Calculated properties

AgC$_2$CuN$_2$O$_2$ [C2/m, #12]
functional: HSE06+D3
remark: doubtful: the cell and its end members may not have kept one structure
mixing energy relative to AgNCO and CuNCO in the Cmcm structure: -9.745 meV/atom